Relaxed structures from a DFT study of F on C's site next to Ti on Si's site in SiC (P63mc); 4H polytype, on the hexagonal site of Si and the quasi-cubic site of C

They can include metastable forms, forms that only their symmetry keeps from distorting, and reference structures, such as a clean host or a free molecule. Many lattices were held, and may come from another functional. Learned potentials proposed many of the starting structures, and made any amorphous part.

A supercell with the defect (79 C, 1 F, 79 Si and 1 Ti atoms, net moment 1 μB), relaxed in HSE06:
160
Lattice="-6.1558 10.6622 0 7.6948 -2.6655 -10.0772 -12.3116 -5.3311 0" pbc="T T T"
Si -6.154 -0.011 -10.053
Si -4.604 2.667 -10.052
Si -4.623 -2.68 -10.044
Si -1.518 -2.686 -10.031
Si -3.048 -0.019 -9.995
Si 0.026 -0.007 -10.028
Si -1.529 2.676 -10.04
C -6.174 -5.311 -8.23
C -3.058 -5.313 -8.228
C -7.704 -2.66 -8.191
C -4.625 -2.667 -8.163
C -1.524 -2.67 -8.151
C 1.537 -2.665 -8.187
C 4.595 -2.656 -8.23
C -9.234 -0.01 -8.216
C -6.165 -0.005 -8.161
C 3.076 0.002 -8.192
C -10.776 2.673 -8.202
C -7.679 2.671 -8.217
C -4.612 2.674 -8.162
C -1.539 2.673 -8.158
C 1.536 2.666 -8.189
C -6.151 5.331 -8.188
C -3.076 5.331 -8.189
C -0.004 5.312 -8.228
C -3.065 -0.008 -8.121
C 0.013 -0.006 -8.149
Si -4.618 -6.156 -7.657
Si -0.05 7.082 -7.656
Si -6.169 -3.543 -7.56
Si 4.615 -0.885 -7.579
Si -9.2 1.761 -7.632
Si -6.155 1.778 -7.551
Si 3.074 1.777 -7.559
Si -7.693 4.444 -7.573
Si 1.536 4.444 -7.573
Si -3.087 7.107 -7.571
Si -3.076 -3.551 -7.549
Si 0.007 -3.559 -7.542
Si -7.704 -0.89 -7.549
Si -4.621 -0.889 -7.531
Si -1.527 -0.895 -7.52
Si 1.547 -0.893 -7.543
Si -3.077 1.779 -7.53
Si 0.001 1.778 -7.543
Si -4.615 4.446 -7.548
Si -1.541 4.446 -7.55
C -12.366 1.753 -5.796
C -10.779 4.509 -5.796
C -7.694 -6.219 -5.683
C -9.24 -3.552 -5.664
C -3.084 -3.559 -5.65
C -6.171 -3.538 -5.674
C -10.779 -0.882 -5.673
C -7.718 -0.875 -5.651
C 1.543 -0.891 -5.653
C -9.229 1.776 -5.745
C -6.176 1.785 -5.651
C -0.003 1.78 -5.651
C -7.702 4.443 -5.673
C -4.62 4.446 -5.656
C -1.536 4.453 -5.653
C -6.157 7.104 -5.651
C -3.089 7.107 -5.682
C -4.627 -0.885 -5.641
C -1.537 -0.892 -5.634
C -3.084 1.784 -5.642
Si -10.809 2.691 -5.573
Si -6.161 -5.314 -5.066
Si -1.55 7.993 -5.068
Si -9.229 -5.33 -5.041
Si -7.705 -2.656 -5.036
Si -4.625 -2.665 -5.032
Si -1.541 -2.671 -5.028
Si -12.304 0.017 -5.049
Si -9.258 0.02 -5.039
Si -6.17 0.006 -5.03
Si -3.081 0.003 -5.028
Si 0.005 0.001 -5.031
Si -7.72 2.678 -5.039
Si -4.628 2.671 -5.033
Si -1.54 2.675 -5.032
Si 1.537 2.672 -5.04
Si -9.241 5.319 -5.049
Si -6.159 5.33 -5.036
Si -3.08 5.338 -5.037
Si -4.616 7.994 -5.036
F -10.966 2.79 -3.962
C -9.224 -5.332 -3.154
C -10.77 -2.656 -3.151
C -7.702 -2.65 -3.15
C -13.882 2.619 -3.195
C -3.083 5.321 -3.15
C -12.293 5.387 -3.19
C -4.611 -2.658 -3.145
C -12.287 0.038 -3.148
C -9.257 0.046 -3.139
C -6.166 0.004 -3.142
C -3.077 0.008 -3.144
C 0.004 0.002 -3.147
C -7.745 2.664 -3.135
C -4.636 2.664 -3.147
C -1.539 2.678 -3.146
C -9.254 5.289 -3.147
C -6.165 5.322 -3.15
C -7.7 7.987 -3.143
C -4.619 7.994 -3.149
Si -10.762 -4.44 -2.529
Si -7.675 -4.446 -2.534
Si -12.302 -1.755 -2.527
Si -9.236 -1.754 -2.522
Si -6.156 -1.775 -2.519
Si -3.077 -1.773 -2.524
Si -13.851 0.89 -2.527
Si -7.702 0.893 -2.504
Si -4.625 0.891 -2.523
Si -1.535 0.896 -2.527
Si -15.367 3.543 -2.536
Ti -12.131 3.451 -2.45
Si -6.178 3.55 -2.515
Si -3.09 3.554 -2.526
Si -10.772 6.22 -2.523
Si -7.707 6.199 -2.525
Si -4.62 6.214 -2.526
Si -6.155 8.881 -2.527
Si -10.763 0.922 -2.359
Si -9.253 3.529 -2.359
C -10.761 -4.44 -0.634
C -12.308 -1.773 -0.632
C -9.215 -1.775 -0.63
C -6.149 -1.777 -0.622
C -13.844 0.884 -0.618
C -7.695 0.89 -0.605
C -4.623 0.892 -0.633
C -1.537 0.892 -0.634
C -15.375 3.547 -0.633
C -6.155 3.55 -0.618
C -3.085 3.558 -0.635
C -13.829 6.215 -0.632
C -10.762 6.214 -0.616
C -7.695 6.21 -0.632
C -4.618 6.214 -0.632
C -9.232 8.885 -0.632
C -6.151 8.884 -0.633
C -10.757 0.848 -0.499
C -12.282 3.537 -0.471
C -9.192 3.561 -0.498
Si -10.758 -2.656 -0.029
Si -7.684 -2.672 -0.006
Si -6.155 -0.002 0
Si -3.087 0.004 -0.031
Si 0.004 0.002 -0.028
Si -4.617 2.665 -0.006
Si -1.547 2.674 -0.032
Si -15.371 5.329 -0.027
Si -6.158 5.327 -0.004
Si -3.08 5.331 -0.006
Si -10.768 7.993 -0.004
Si -7.695 7.986 -0.03
Si -4.61 7.989 -0.025
